DFT results

formula  symmetry  case  functional  calculated VBM–CBM gap [eV]
Ge$_7$SiC$_8$  R3m  at 1.5 gigapascals  r2SCAN+rVV10  0.00